Relaxed structures from a DFT study of Pd on Ir's site at the 1/2⟨110⟩ edge dislocation in Ir (Fm-3m)

They can include metastable forms and reference structures, such as a clean host or a free molecule. Learned potentials proposed many of the starting structures, and made any amorphous part.

The defect in the dipole's cell (Ir743Pd), relaxed in PBEsol with the first 502 atoms held:
744
Lattice="42.242 0 0 0.0701 26.5451 2.3458 0 0 9.383" pbc="T T T"
Ir 19.674 1.133 0.743
Ir 2.668 1.22 0.73
Ir 16.853 1.278 0.72
Ir 5.489 1.352 0.706
Ir 8.315 1.439 0.677
Ir 11.181 1.449 0.669
Ir 14.026 1.4 0.69
Ir 28.224 7.383 0.734
Ir 25.526 7.457 0.736
Ir 22.84 7.565 0.741
Ir 41.702 7.654 0.747
Ir 30.897 0.72 0.81
Ir 33.708 0.748 0.805
Ir 28.086 0.762 0.802
Ir 36.507 0.834 0.788
Ir 25.286 0.861 0.784
Ir 22.484 0.992 0.763
Ir 39.303 0.955 0.769
Ir 42.103 1.085 0.75
Ir 20.177 7.7 0.76
Ir 2.107 7.796 0.775
Ir 17.555 7.863 0.803
Ir 4.707 7.96 0.83
Ir 7.276 8.044 0.896
Ir 9.841 8.022 0.949
Ir 12.414 8.031 0.931
Ir 14.977 8.009 0.867
Ir 6.8 3.602 1.431
Ir 9.733 3.622 1.377
Ir 12.665 3.618 1.392
Ir 26.747 3.003 1.547
Ir 23.969 3.109 1.533
Ir 37.836 3.08 1.538
Ir 21.181 3.238 1.515
Ir 40.616 3.198 1.523
Ir 1.162 3.329 1.503
Ir 18.383 3.382 1.49
Ir 3.962 3.468 1.474
Ir 15.565 3.534 1.456
Ir 24.257 9.728 1.515
Ir 21.604 9.854 1.529
Ir 21.813 16.566 1.547
Ir 29.52 2.937 1.554
Ir 32.292 2.931 1.555
Ir 35.063 2.984 1.55
Ir 18.97 10.005 1.554
Ir 3.313 10.1 1.57
Ir 5.931 10.223 1.606
Ir 13.737 10.248 1.623
Ir 16.351 10.158 1.589
Ir 8.541 10.271 1.633
Ir 11.137 10.272 1.638
Ir 19.172 16.71 1.567
Ir 16.514 16.827 1.579
Ir 5.818 16.881 1.584
Ir 8.494 16.936 1.588
Ir 11.169 16.945 1.59
Ir 13.844 16.908 1.586
Ir 8.284 5.759 2.011
Ir 11.192 5.761 1.983
Ir 14.15 5.728 2.069
Ir 17.116 5.632 2.23
Ir 5.264 5.703 2.182
Ir 30.916 5.138 2.314
Ir 25.435 5.249 2.306
Ir 28.178 5.171 2.312
Ir 33.652 5.159 2.313
Ir 36.393 5.227 2.308
Ir 39.138 5.327 2.3
Ir 22.684 5.359 2.296
Ir 41.892 5.447 2.288
Ir 19.923 5.49 2.277
Ir 2.424 5.579 2.26
Ir 22.99 12.017 2.301
Ir 20.355 12.164 2.323
Ir 23.235 18.714 2.306
Ir 20.597 18.867 2.339
Ir 21.048 25.434 2.341
Ir 40.864 25.39 2.347
Ir 1.424 25.523 2.329
Ir 4.221 25.648 2.309
Ir 18.241 25.573 2.321
Ir 7.017 25.749 2.291
Ir 15.44 25.696 2.301
Ir 9.823 25.798 2.282
Ir 12.638 25.779 2.285
Ir 17.726 12.317 2.352
Ir 4.569 12.395 2.368
Ir 15.094 12.433 2.383
Ir 7.204 12.476 2.398
Ir 9.835 12.503 2.415
Ir 12.462 12.49 2.409
Ir 17.926 18.993 2.353
Ir 4.428 19.056 2.357
Ir 7.128 19.131 2.358
Ir 15.235 19.091 2.356
Ir 9.832 19.166 2.358
Ir 12.534 19.152 2.358
Ir 26.69 25.154 2.39
Ir 23.864 25.29 2.364
Ir 6.901 1.404 3.036
Ir 12.611 1.437 3.022
Ir 9.741 1.451 3.015
Ir 26.686 0.806 3.139
Ir 35.109 0.785 3.143
Ir 23.885 0.924 3.119
Ir 37.904 0.892 3.124
Ir 40.702 1.019 3.105
Ir 21.08 1.062 3.099
Ir 1.263 1.153 3.086
Ir 18.266 1.205 3.077
Ir 4.078 1.289 3.065
Ir 15.44 1.345 3.052
Ir 26.874 7.415 3.08
Ir 24.181 7.507 3.083
Ir 21.505 7.63 3.094
Ir 0.788 7.722 3.104
Ir 18.86 7.777 3.123
Ir 3.413 7.877 3.145
Ir 21.742 14.33 3.109
Ir 19.109 14.479 3.132
Ir 16.465 14.604 3.149
Ir 19.435 21.139 3.143
Ir 2.979 21.211 3.135
Ir 5.723 21.307 3.128
Ir 13.938 21.339 3.125
Ir 16.682 21.254 3.132
Ir 8.463 21.368 3.123
Ir 11.2 21.38 3.123
Ir 29.49 0.733 3.153
Ir 32.305 0.725 3.155
Ir 16.264 7.949 3.179
Ir 5.994 8.019 3.209
Ir 13.695 8.034 3.247
Ir 5.849 14.661 3.157
Ir 8.505 14.715 3.168
Ir 11.159 14.723 3.171
Ir 13.813 14.687 3.163
Ir 25.017 20.865 3.222
Ir 22.2 21.005 3.166
Ir 8.557 8.041 3.273
Ir 11.129 8.018 3.297
Ir 8.262 3.624 3.741
Ir 11.193 3.619 3.722
Ir 19.783 3.308 3.849
Ir 2.56 3.398 3.836
Ir 5.374 3.54 3.803
Ir 16.979 3.456 3.82
Ir 14.134 3.597 3.773
Ir 30.906 2.926 3.9
Ir 28.134 2.964 3.897
Ir 33.677 2.951 3.899
Ir 36.449 3.028 3.89
Ir 25.36 3.052 3.886
Ir 39.225 3.137 3.877
Ir 22.576 3.172 3.871
Ir 42.009 3.262 3.859
Ir 25.59 9.676 3.856
Ir 22.928 9.787 3.867
Ir 20.285 9.927 3.886
Ir 2.001 10.024 3.9
Ir 17.659 10.085 3.916
Ir 4.623 10.17 3.934
Ir 23.126 16.487 3.878
Ir 20.495 16.641 3.904
Ir 4.482 16.838 3.927
Ir 17.845 16.773 3.92
Ir 7.156 16.914 3.933
Ir 9.832 16.946 3.935
Ir 12.507 16.933 3.934
Ir 15.18 16.873 3.929
Ir 1.507 23.342 3.911
Ir 20.944 23.258 3.926
Ir 18.154 23.39 3.906
Ir 4.286 23.459 3.897
Ir 7.058 23.548 3.886
Ir 15.374 23.501 3.892
Ir 9.83 23.593 3.882
Ir 12.601 23.575 3.884
Ir 15.043 10.213 3.953
Ir 7.238 10.257 3.968
Ir 9.84 10.274 3.984
Ir 12.435 10.265 3.979
Ir 23.743 23.113 3.952
Ir 9.744 5.763 4.33
Ir 6.777 5.737 4.43
Ir 12.648 5.752 4.35
Ir 15.676 5.691 4.517
Ir 24.061 5.301 4.647
Ir 37.765 5.274 4.65
Ir 21.305 5.423 4.634
Ir 40.514 5.385 4.641
Ir 1.031 5.513 4.623
Ir 3.833 5.646 4.58
Ir 18.526 5.561 4.604
Ir 24.311 11.953 4.638
Ir 5.619 25.703 4.646
Ir 14.04 25.745 4.637
Ir 8.418 25.781 4.63
Ir 11.232 25.798 4.628
Ir 29.547 5.148 4.66
Ir 32.284 5.142 4.66
Ir 26.807 5.205 4.655
Ir 35.022 5.188 4.657
Ir 21.671 12.089 4.657
Ir 19.04 12.241 4.683
Ir 3.253 12.332 4.699
Ir 5.886 12.443 4.729
Ir 16.41 12.382 4.713
Ir 13.778 12.468 4.744
Ir 21.922 18.794 4.672
Ir 19.265 18.933 4.693
Ir 16.582 19.046 4.701
Ir 5.777 19.098 4.703
Ir 13.885 19.127 4.703
Ir 8.48 19.154 4.704
Ir 11.183 19.165 4.704
Ir 25.277 25.217 4.721
Ir 22.454 25.363 4.698
Ir 19.644 25.504 4.677
Ir 42.266 25.457 4.684
Ir 2.823 25.587 4.665
Ir 16.84 25.638 4.656
Ir 8.52 12.495 4.755
Ir 11.148 12.501 4.761
Ir 28.104 25.104 4.752
Ir 19.675 1.132 5.434
Ir 42.103 1.085 5.442
Ir 2.668 1.22 5.422
Ir 16.853 1.279 5.411
Ir 5.489 1.353 5.398
Ir 8.315 1.439 5.369
Ir 11.181 1.449 5.36
Ir 14.027 1.4 5.381
Ir 28.224 7.383 5.425
Ir 25.526 7.457 5.427
Ir 22.84 7.565 5.433
Ir 41.702 7.653 5.439
Ir 23.057 14.252 5.441
Ir 30.897 0.719 5.501
Ir 33.708 0.748 5.496
Ir 28.086 0.762 5.494
Ir 36.507 0.834 5.479
Ir 25.286 0.861 5.475
Ir 22.484 0.992 5.455
Ir 39.303 0.955 5.46
Ir 20.177 7.7 5.451
Ir 2.107 7.796 5.467
Ir 17.555 7.863 5.494
Ir 4.706 7.96 5.521
Ir 20.427 14.406 5.467
Ir 17.789 14.546 5.487
Ir 4.521 14.617 5.497
Ir 7.177 14.694 5.509
Ir 9.832 14.725 5.517
Ir 12.485 14.711 5.514
Ir 15.139 14.652 5.502
Ir 23.603 20.935 5.532
Ir 20.814 21.075 5.497
Ir 18.057 21.2 5.483
Ir 4.352 21.263 5.477
Ir 7.094 21.343 5.471
Ir 15.309 21.3 5.474
Ir 9.832 21.38 5.468
Ir 12.568 21.366 5.469
Ir 7.276 8.044 5.588
Ir 9.841 8.022 5.641
Ir 12.414 8.031 5.622
Ir 14.977 8.009 5.559
Ir 15.564 3.534 6.148
Ir 6.8 3.602 6.122
Ir 9.733 3.622 6.068
Ir 12.665 3.618 6.084
Ir 29.52 2.937 6.245
Ir 32.292 2.931 6.246
Ir 26.747 3.003 6.238
Ir 35.063 2.984 6.241
Ir 23.969 3.109 6.225
Ir 37.836 3.08 6.229
Ir 21.181 3.238 6.207
Ir 40.616 3.198 6.214
Ir 1.162 3.329 6.194
Ir 18.384 3.381 6.181
Ir 3.962 3.468 6.166
Ir 24.257 9.728 6.206
Ir 21.604 9.854 6.221
Ir 18.97 10.005 6.245
Ir 21.813 16.566 6.238
Ir 2.897 23.403 6.249
Ir 16.763 23.449 6.244
Ir 5.673 23.508 6.236
Ir 13.988 23.544 6.232
Ir 8.444 23.577 6.229
Ir 11.215 23.592 6.228
Ir 3.313 10.1 6.262
Ir 5.931 10.223 6.298
Ir 13.737 10.248 6.314
Ir 16.351 10.158 6.28
Ir 8.541 10.271 6.324
Ir 11.137 10.272 6.33
Ir 19.172 16.71 6.259
Ir 16.514 16.827 6.271
Ir 5.818 16.881 6.276
Ir 8.494 16.936 6.28
Ir 11.169 16.945 6.281
Ir 13.844 16.908 6.277
Ir 25.15 23.037 6.315
Ir 22.343 23.187 6.283
Ir 19.548 23.326 6.261
Ir 8.284 5.759 6.702
Ir 11.192 5.761 6.675
Ir 14.15 5.728 6.76
Ir 17.116 5.632 6.922
Ir 5.264 5.703 6.873
Ir 30.916 5.138 7.006
Ir 25.435 5.249 6.998
Ir 28.178 5.17 7.004
Ir 33.652 5.159 7.005
Ir 36.393 5.227 7
Ir 39.138 5.327 6.992
Ir 22.684 5.359 6.987
Ir 41.892 5.447 6.98
Ir 19.923 5.49 6.968
Ir 2.424 5.579 6.952
Ir 22.99 12.017 6.993
Ir 20.355 12.164 7.015
Ir 17.726 12.317 7.043
Ir 23.235 18.714 6.997
Ir 20.597 18.867 7.031
Ir 17.926 18.993 7.044
Ir 4.428 19.056 7.048
Ir 7.128 19.131 7.049
Ir 15.235 19.091 7.048
Ir 9.832 19.166 7.05
Ir 12.534 19.152 7.049
Ir 21.048 25.434 7.033
Ir 40.864 25.39 7.039
Ir 1.424 25.523 7.02
Ir 4.221 25.648 7.001
Ir 18.241 25.573 7.013
Ir 7.017 25.749 6.983
Ir 15.441 25.696 6.992
Ir 9.823 25.798 6.973
Ir 12.638 25.779 6.977
Ir 4.569 12.395 7.059
Ir 15.094 12.433 7.075
Ir 7.204 12.476 7.089
Ir 9.835 12.503 7.106
Ir 12.462 12.49 7.101
Ir 26.691 25.154 7.082
Ir 23.864 25.29 7.055
Ir 15.44 1.345 7.743
Ir 6.901 1.405 7.728
Ir 12.611 1.437 7.714
Ir 9.741 1.451 7.706
Ir 29.49 0.733 7.845
Ir 32.305 0.726 7.846
Ir 26.686 0.806 7.831
Ir 35.109 0.785 7.834
Ir 23.885 0.924 7.811
Ir 37.904 0.892 7.816
Ir 40.702 1.019 7.797
Ir 21.08 1.062 7.791
Ir 1.264 1.153 7.778
Ir 18.266 1.205 7.769
Ir 4.078 1.289 7.756
Ir 26.874 7.415 7.772
Ir 24.181 7.507 7.775
Ir 21.505 7.63 7.786
Ir 0.788 7.722 7.796
Ir 18.86 7.777 7.815
Ir 3.413 7.877 7.837
Ir 21.742 14.33 7.801
Ir 19.109 14.479 7.824
Ir 16.465 14.604 7.841
Ir 5.849 14.661 7.849
Ir 19.435 21.139 7.835
Ir 2.979 21.211 7.827
Ir 5.723 21.307 7.819
Ir 13.938 21.339 7.817
Ir 16.682 21.254 7.824
Ir 8.463 21.368 7.815
Ir 11.2 21.38 7.814
Ir 16.264 7.949 7.87
Ir 5.994 8.019 7.9
Ir 13.695 8.034 7.938
Ir 8.505 14.715 7.86
Ir 11.159 14.723 7.863
Ir 13.813 14.687 7.855
Ir 25.017 20.865 7.913
Ir 22.2 21.005 7.857
Ir 8.558 8.041 7.964
Ir 11.129 8.018 7.988
Ir 8.262 3.625 8.433
Ir 11.194 3.619 8.413
Ir 19.783 3.308 8.541
Ir 2.56 3.398 8.527
Ir 5.374 3.54 8.494
Ir 16.979 3.456 8.511
Ir 14.134 3.597 8.465
Ir 25.59 9.676 8.547
Ir 30.906 2.926 8.592
Ir 28.134 2.964 8.589
Ir 33.677 2.951 8.591
Ir 36.449 3.028 8.582
Ir 25.359 3.052 8.578
Ir 39.225 3.137 8.568
Ir 22.576 3.172 8.562
Ir 42.009 3.262 8.551
Ir 22.928 9.787 8.558
Ir 20.285 9.927 8.577
Ir 2.001 10.024 8.591
Ir 17.659 10.085 8.608
Ir 4.623 10.17 8.625
Ir 15.043 10.213 8.644
Ir 23.126 16.487 8.569
Ir 20.495 16.641 8.596
Ir 4.482 16.838 8.619
Ir 17.845 16.773 8.612
Ir 7.156 16.914 8.624
Ir 9.832 16.946 8.627
Ir 12.507 16.933 8.625
Ir 15.18 16.873 8.62
Ir 23.743 23.113 8.644
Ir 1.507 23.342 8.603
Ir 20.944 23.258 8.617
Ir 18.154 23.39 8.598
Ir 4.286 23.459 8.588
Ir 7.058 23.548 8.577
Ir 15.374 23.501 8.583
Ir 9.83 23.593 8.574
Ir 12.601 23.575 8.575
Ir 7.238 10.257 8.659
Ir 9.84 10.274 8.675
Ir 12.435 10.265 8.671
Ir 9.744 5.764 9.022
Ir 12.648 5.752 9.041
Ir 6.776 5.737 9.122
Ir 15.676 5.691 9.209
Ir 26.807 5.205 9.347
Ir 35.022 5.188 9.348
Ir 24.061 5.301 9.339
Ir 37.765 5.274 9.342
Ir 21.305 5.423 9.326
Ir 40.515 5.385 9.332
Ir 1.031 5.513 9.315
Ir 3.833 5.646 9.271
Ir 18.526 5.561 9.295
Ir 24.311 11.953 9.33
Ir 21.671 12.089 9.349
Ir 16.84 25.638 9.348
Ir 5.619 25.703 9.337
Ir 14.04 25.745 9.329
Ir 8.418 25.781 9.322
Ir 11.232 25.798 9.319
Ir 29.547 5.148 9.351
Ir 32.284 5.142 9.352
Ir 19.04 12.241 9.374
Ir 3.253 12.332 9.39
Ir 5.886 12.443 9.421
Ir 16.41 12.382 9.404
Ir 8.52 12.495 9.446
Ir 13.777 12.468 9.436
Ir 21.922 18.794 9.363
Ir 19.265 18.933 9.385
Ir 16.582 19.046 9.392
Ir 5.777 19.098 9.395
Ir 13.885 19.127 9.395
Ir 8.48 19.154 9.395
Ir 11.183 19.165 9.395
Ir 28.104 25.105 9.444
Ir 25.277 25.217 9.413
Ir 22.454 25.363 9.389
Ir 19.644 25.504 9.369
Ir 42.266 25.457 9.375
Ir 2.823 25.587 9.356
Ir 11.148 12.501 9.452
Ir 23.057 14.252 10.132
Ir 20.427 14.406 10.159
Ir 17.789 14.546 10.179
Ir 4.521 14.617 10.188
Ir 7.177 14.694 10.201
Ir 9.832 14.725 10.209
Ir 12.485 14.711 10.206
Ir 15.139 14.652 10.194
Ir 23.603 20.935 10.224
Ir 20.814 21.075 10.189
Ir 18.057 21.2 10.175
Ir 4.352 21.263 10.168
Ir 7.094 21.343 10.162
Ir 15.309 21.3 10.166
Ir 9.832 21.38 10.16
Ir 12.568 21.366 10.161
Ir 2.897 23.403 10.941
Ir 16.763 23.449 10.936
Ir 5.673 23.508 10.928
Ir 13.988 23.544 10.924
Ir 8.444 23.577 10.92
Ir 11.215 23.592 10.92
Ir 25.15 23.037 11.006
Ir 22.343 23.187 10.975
Ir 19.548 23.326 10.952
Ir 30.926 7.353 0.733
Ir 33.63 7.372 0.733
Ir 36.332 7.435 0.734
Ir 39.026 7.532 0.736
Ir 26.925 9.634 1.507
Ir 29.598 9.582 1.503
Ir 32.273 9.574 1.502
Ir 34.949 9.614 1.505
Ir 37.622 9.696 1.511
Ir 40.283 9.813 1.522
Ir 0.685 9.95 1.541
Ir 32.248 16.249 1.454
Ir 27.057 16.293 1.478
Ir 29.663 16.253 1.456
Pd 34.862 16.263 1.473
Ir 24.435 16.409 1.514
Ir 37.48 16.376 1.512
Ir 40.092 16.52 1.541
Ir 0.488 16.663 1.564
Ir 3.15 16.787 1.577
Ir 30.961 18.502 2.137
Ir 25.826 18.546 2.246
Ir 28.392 18.485 2.179
Ir 33.54 18.503 2.163
Ir 36.09 18.532 2.244
Ir 28.289 11.823 2.272
Ir 30.943 11.795 2.266
Ir 33.596 11.807 2.271
Ir 25.636 11.898 2.285
Ir 36.254 11.867 2.282
Ir 38.904 11.98 2.297
Ir 41.544 12.115 2.315
Ir 1.937 12.261 2.339
Ir 38.68 18.671 2.299
Ir 41.313 18.822 2.337
Ir 1.738 18.949 2.352
Ir 29.523 25.078 2.417
Ir 32.393 25.073 2.421
Ir 35.23 25.131 2.394
Ir 38.051 25.253 2.368
Ir 29.637 14.025 3.026
Ir 32.268 14.026 3.018
Ir 27.005 14.073 3.048
Ir 29.575 7.362 3.079
Ir 32.278 7.357 3.079
Ir 34.981 7.398 3.079
Ir 37.68 7.48 3.081
Ir 40.367 7.59 3.086
Ir 34.895 14.03 3.059
Ir 37.523 14.148 3.07
Ir 24.372 14.18 3.079
Ir 40.16 14.283 3.103
Ir 0.554 14.429 3.126
Ir 3.196 14.561 3.143
Ir 0.226 21.094 3.146
Ir 36.891 20.828 3.224
Ir 39.703 20.964 3.171
Ir 28.017 20.781 3.396
Ir 33.854 20.775 3.418
Ir 30.949 20.757 3.454
Ir 30.935 9.573 3.847
Ir 33.611 9.588 3.849
Ir 30.959 16.25 3.801
Ir 33.552 16.249 3.823
Ir 25.745 16.341 3.841
Ir 28.357 16.265 3.811
Ir 28.261 9.602 3.85
Ir 36.286 9.649 3.854
Ir 38.954 9.752 3.861
Ir 41.608 9.879 3.876
Ir 36.169 16.31 3.853
Ir 38.783 16.446 3.875
Ir 41.413 16.595 3.901
Ir 1.818 16.728 3.917
Ir 40.962 23.214 3.93
Ir 35.338 22.931 3.993
Ir 26.569 22.961 3.988
Ir 38.162 23.073 3.956
Ir 29.488 22.902 4.052
Ir 32.404 22.902 4.059
Ir 29.674 18.495 4.495
Ir 32.247 18.494 4.487
Ir 34.809 18.477 4.543
Ir 29.616 11.803 4.613
Ir 32.269 11.796 4.613
Ir 34.925 11.835 4.621
Ir 26.962 11.855 4.624
Ir 37.58 11.92 4.635
Ir 27.11 18.499 4.557
Ir 24.536 18.626 4.624
Ir 37.382 18.588 4.614
Ir 40.225 12.044 4.651
Ir 0.62 12.187 4.672
Ir 39.991 18.75 4.668
Ir 0.402 18.889 4.692
Ir 3.081 19.006 4.701
Ir 36.641 25.187 4.726
Ir 39.462 25.324 4.703
Ir 30.956 25.072 4.771
Ir 33.818 25.09 4.754
Ir 30.926 7.353 5.425
Ir 33.63 7.372 5.425
Ir 36.332 7.435 5.426
Ir 39.026 7.532 5.428
Ir 28.321 14.043 5.38
Ir 30.949 14.016 5.366
Ir 33.577 14.029 5.38
Ir 25.688 14.118 5.409
Ir 36.212 14.09 5.407
Ir 38.846 14.21 5.434
Ir 41.478 14.357 5.46
Ir 1.874 14.498 5.481
Ir 38.297 20.897 5.539
Ir 41.09 21.03 5.5
Ir 1.604 21.155 5.486
Ir 26.486 20.815 5.643
Ir 35.396 20.792 5.662
Ir 29.5 20.763 5.789
Ir 32.391 20.758 5.794
Ir 32.255 16.245 6.146
Ir 29.657 16.252 6.147
Ir 26.924 9.633 6.199
Ir 29.598 9.581 6.194
Ir 32.273 9.575 6.193
Ir 34.949 9.619 6.194
Ir 37.622 9.698 6.202
Ir 40.283 9.812 6.214
Ir 0.685 9.95 6.232
Ir 27.053 16.293 6.169
Ir 34.858 16.273 6.166
Ir 24.437 16.409 6.206
Ir 37.471 16.37 6.201
Ir 40.097 16.521 6.234
Ir 0.491 16.664 6.256
Ir 3.148 16.787 6.269
Ir 36.757 23.004 6.319
Ir 39.565 23.145 6.287
Ir 0.115 23.28 6.265
Ir 28.011 22.911 6.366
Ir 30.95 22.902 6.41
Ir 33.888 22.898 6.373
Ir 30.96 18.504 6.827
Ir 25.825 18.547 6.938
Ir 28.391 18.483 6.87
Ir 33.529 18.48 6.864
Ir 36.096 18.518 6.926
Ir 28.289 11.823 6.963
Ir 30.942 11.794 6.956
Ir 33.596 11.81 6.963
Ir 25.635 11.898 6.976
Ir 36.253 11.871 6.974
Ir 38.904 11.979 6.987
Ir 41.544 12.114 7.007
Ir 1.936 12.261 7.031
Ir 38.68 18.672 6.993
Ir 41.312 18.822 7.029
Ir 1.739 18.95 7.044
Ir 29.522 25.078 7.109
Ir 32.396 25.071 7.111
Ir 35.229 25.131 7.087
Ir 38.052 25.254 7.059
Ir 29.635 14.024 7.717
Ir 32.262 14.019 7.717
Ir 27.004 14.073 7.739
Ir 34.895 14.056 7.742
Ir 29.575 7.361 7.77
Ir 32.277 7.357 7.77
Ir 34.981 7.398 7.772
Ir 37.681 7.481 7.772
Ir 40.367 7.589 7.777
Ir 37.529 14.145 7.768
Ir 24.372 14.179 7.771
Ir 40.162 14.283 7.795
Ir 0.554 14.429 7.817
Ir 3.196 14.561 7.835
Ir 0.227 21.094 7.837
Ir 36.877 20.832 7.926
Ir 39.701 20.963 7.86
Ir 28.016 20.781 8.086
Ir 30.947 20.757 8.147
Ir 33.878 20.77 8.095
Ir 28.261 9.602 8.542
Ir 30.937 9.576 8.54
Ir 33.611 9.587 8.54
Ir 36.286 9.649 8.544
Ir 30.955 16.247 8.485
Ir 25.745 16.341 8.533
Ir 28.356 16.264 8.5
Ir 33.549 16.256 8.486
Ir 36.166 16.317 8.512
Ir 38.953 9.756 8.554
Ir 41.607 9.879 8.567
Ir 38.781 16.444 8.561
Ir 41.413 16.594 8.591
Ir 1.818 16.728 8.609
Ir 38.165 23.074 8.647
Ir 40.962 23.213 8.621
Ir 29.484 22.901 8.744
Ir 32.417 22.894 8.746
Ir 35.338 22.938 8.687
Ir 26.57 22.962 8.68
Ir 27.11 18.498 9.249
Ir 29.674 18.496 9.187
Ir 32.249 18.479 9.192
Ir 34.806 18.504 9.226
Ir 29.616 11.804 9.305
Ir 32.27 11.799 9.304
Ir 34.925 11.83 9.312
Ir 26.962 11.855 9.315
Ir 37.578 11.925 9.327
Ir 40.225 12.045 9.343
Ir 24.536 18.626 9.316
Ir 37.379 18.577 9.313
Ir 0.62 12.188 9.363
Ir 39.989 18.751 9.359
Ir 0.401 18.888 9.383
Ir 3.081 19.006 9.393
Ir 33.815 25.09 9.448
Ir 36.642 25.188 9.417
Ir 39.46 25.322 9.394
Ir 30.959 25.069 9.459
Ir 28.32 14.043 10.071
Ir 30.949 14.021 10.059
Ir 33.573 14.013 10.065
Ir 25.688 14.119 10.102
Ir 36.216 14.073 10.093
Ir 38.844 14.214 10.127
Ir 41.479 14.357 10.152
Ir 1.874 14.498 10.173
Ir 38.3 20.894 10.226
Ir 41.089 21.029 10.192
Ir 1.603 21.155 10.177
Ir 26.486 20.815 10.335
Ir 35.373 20.797 10.368
Ir 29.498 20.764 10.48
Ir 32.394 20.759 10.477
Ir 36.759 23.003 11.008
Ir 39.566 23.145 10.978
Ir 0.115 23.28 10.957
Ir 28.011 22.911 11.059
Ir 30.951 22.902 11.097
Ir 33.88 22.904 11.07
